First-principles data

Q: What does LAK on r2SCAN geometries give for an O atom (bonded to 4 In; 2.59 Å from the defect) at interstitial H (charge -1; as H on metal; nearest metals In at 1.9 Å, In at 2.0 Å, Ga at 2.7 Å, In at 3.2 Å and In at 3.2 Å) in amorphous In-Ga oxide (In:Ga = 3:1) (remark: such values missed their lab check; a learned potential made the glass; usually not the lowest form at this charge; includes a lasting rearrangement of the glass)?
A: The quadrupole coupling C_Q of ¹⁷O is 2.51 MHz.

Task: estimate the r2SCAN meta-GGA result for a vacant oxygen site near the boundary between amorphous SiO$_2$ and the ($\bar{2}$01) face of β-phase Ga$_2$O$_3$ (d = 4.2 Å from interface 2 into a-SiO$_2$, local coordination 2 × Si) (remark: one site in one model; the same calculation in HSE06 missed its lab check).
Answer: transition level above valence band of β-Ga2O3 (+2/+1) 2.21 eV and transition level above valence band of β-Ga2O3 (+1/0) 2.58 eV

Task: estimate the r2SCAN+rVV10//rev-vdW-DF2 result for the reaction Rh(acac)(cod)* → Rh(CH3C(O)CHC(CH2)O)(cod)* + H* on Rh(111) precovered with 15.9 Zn per nm² (1.57 nm² cell, acac: acetylacetonate, cod: 1,5-cyclooctadiene) (remark: the same calculation in rev-vdW-DF2 missed its lab check on clean surfaces' barriers; the slab's lower magnetic state isn't used).
Answer: activation barrier from the adsorbed reactant 1.16 eV and energy of the transition state relative to the gas-phase reactant 0.12 eV

Q: What does GGA-PBEsol give for a random distribution of Cl on the Ru sublattice of Ru (P6$_3$/mmc, no. 194) (3.1 for every 100 atomic sites of the perfect crystal)?
A: The typical distance from Cl to the nearest Cl is 3.55 Å, the typical distance from Cl to the nearest Ru is 2.30 Å and the typical distance from Ru to the nearest Ru is 2.60 Å.

Task: estimate the HSE06 + transition-state theory with a kT/h prefactor result for a missing O atom near the interface of SiO$_2$ on a relaxed Si$_{0.25}$Ge$_{0.75}$(001) substrate (0.1 Å into the Si0.25Ge0.75 from interface 1, total charge 0, reaction: Si-Si + HF → Si-F + H-Si) (remark: one path at one site in one model; an end point may not be fully relaxed; not checked against measurements).
Answer: log10 of the zero-point-corrected forward rate per second (at 125 °C) -9.5, log10 of the zero-point-corrected forward rate per second (at 400 °C) -0.1, log10 of the zero-point-corrected reverse rate per second (at 125 °C) -8.8 and log10 of the zero-point-corrected reverse rate per second (at 400 °C) 0.3

Q: What does binary-encounter-Bethe (BEB) theory on G0W0 levels//ωB97X-D3(BJ) give for gaseous SiCl3(iPr-amd) (name: trichloro(N,N'-diisopropylacetamidinato)silane) (remark: not checked against measurements)?
A: The electron-impact ionization rate coefficient (Maxwellian electrons, kT = 2 eV) is 8.4e-16 m³/s, the electron-impact ionization rate coefficient (Maxwellian electrons, kT = 3 eV) is 7.3e-15 m³/s, the electron-impact ionization rate coefficient (Maxwellian electrons, kT = 5 eV) is 5.1e-14 m³/s and the electron-impact ionization rate coefficient (Maxwellian electrons, kT = 10 eV) is 2.7e-13 m³/s.

Task: estimate the r2SCAN + defect scattering theory result for the chlorine–vacancy complex (Cl$_\text{i}$–Va$_\text{Y}$) in Al$_3$Y (P6$_3$/mmc, no. 194) (remark: not checked against measurements; another form may be the real one).
Answer: residual resistivity in the dilute limit (averaged over directions) 54.3 μΩ cm per at.%, residual resistivity in the dilute limit (along a) 72.3 μΩ cm per at.% and residual resistivity in the dilute limit (along c) 18.4 μΩ cm per at.%

Task: estimate the BEEF-vdW on rev-vdW-DF2 geometries result for an ordered monolayer of the carboxylic acid C7H5F9O2 (R-COOH → RCOO* + ½ H2, R = 1H,1H,2H,2H-perfluorohexyl) on bare (0001)-oriented cobalt surface (molecules packed at 3.81 per nm², 2 to a cell) (remark: not checked against measurements).
Answer: reaction energy per molecule (from the uncoated surface and the gas, negative if favourable) -1.18 eV and work function of the uncoated surface 5.14 eV

Q: What does harmonic transition-state theory on rev-vdW-DF2 give for the reaction CH3CH2OH* → CH3CHOH* + H* on Mo(110) precovered with 5.3 I per nm² (1.12 nm² cell) (remark: this method missed its lab check on clean surfaces' barriers; the layer rearranges into a higher form than its reference, and a lower one may exist; the barrier may be too high, as the path starts above the reactants' lowest state)?
A: The log10 of the forward rate constant in s⁻¹ (200 °C) is 2.9, the log10 of the forward rate constant in s⁻¹ (300 °C) is 4.5, the log10 of the forward rate constant in s⁻¹ (400 °C) is 5.7 and the log10 of the backward rate constant in s⁻¹ (300 °C, per site at unit coverages) is 7.5.

Q: What does HSE06 hybrid DFT give for an interstitial iron atom in fluorite CeO$_2$ (remark: a lower state may be missing; less sure for a partly filled d or f shell; r2SCAN misplaces the host's 4f levels; the host's gap may be too narrow; this method missed its lab check)?
A: The transition level above valence band (+3/+2) is 1.68 eV, the transition level below conduction band (+3/+2) is 1.95 eV, the transition level above valence band (+2/+1) is 2.49 eV and the transition level below conduction band (+2/+1) is 1.14 eV.

Q: What does RPBE//rev-vdW-DF2 give for I loss from AlI$_3$* to give AlI$_2$* and I* on the Al-terminated (110) facet of Al$_3$Ti already carrying 17.9 Ti adatoms per nm² (slab cell with a surface area of 1.4 nm²) (remark: the surface itself rearranges; the program warned about an electronic state; the saddle is mainly another motion than the bond's breaking; the clean surface's value is doubtful; further bonds break past the saddle; it binds differently on the clean surface)?
A: The energy of the transition state less that on the clean surface, both relative to the gas is -1.58 eV.

Q: What does PBEsol ΔSCF on r2SCAN+rVV10 geometries give for an N atom (in H3N2; bonded to 2 H and N, and to In of the surface) of the adsorbed product of the step N2H4 → NHNH2* + H* (N2H4 dissociates at a bond to H) on bare InP(110) (coverage 0.68 per nm²) (remark: not checked against measurements; the product may have lower forms)?
A: The core-level N 1s binding-energy shift (relative to N bonded to 2 H and N in gaseous N2H4) is -1.07 eV.